Computed values

According to r²SCAN, a La_Ti center in Ti2N [P42/mnm] has a local magnetic moment on La of 0 μB, a relaxation volume ΔV_rel of 15.6 Å³ and a shortest lanthanum-nitrogen distance of 2.29 angstrom.